## F-43m BN(100) on P4mm PbTiO3(100)
r2SCAN+rVV10 with HSE06 band edges results
valence-band offset (film minus the substrate): 0.424 eV
conduction-band offset (film minus the substrate): 3.36 eV

## F-43m AlP(110) on R-3c LaAlO3(10-14)
r2SCAN+rVV10 with HSE06 band edges results
valence-band offset (film minus the substrate): 3.29 eV
conduction-band offset (film minus the substrate): 0.312 eV

## C2/c SrGa4O7(100) on I41/amd ScPO4(110)
r2SCAN+rVV10 results
separation work: 1.07 J m-2
minimum distance across the interface d_min: 1.91 angstrom
interface dipole: -1.78 eV

## Hf6CuSn2 [P-62m]
r2SCAN+rVV10 results
shear modulus: 64 GPa
Young's modulus: 164 GPa

## PtF4(010) (Fdd2) with a MgF2(101) (P4_2/mnm) overlayer
r2SCAN+rVV10 results
separation work: 0.452 J m-2
minimum distance across the interface d_min: 1.96 angstrom
interface dipole: -3.60 eV

## Fm-3m LiF(100) on P-4m2 InGaAs2(112) [zincblende (110)]
r2SCAN+rVV10 with HSE06 band edges results
valence-band offset (film minus the substrate): -5.35 eV
conduction-band offset (film minus the substrate): 5.94 eV

## BaY/a-ZrO2 stack
r²SCAN results
remark: a learned potential made the glass
work function Φ of the detached electrode: 2.51 eV

## BiVO4(010) (C2/c) with a NaMgF3(101) (Pnma) overlayer
r2SCAN+rVV10 results
separation work: 1.08 J m-2
minimum distance across the interface d_min: 2.10 angstrom
interface dipole: -0.226 eV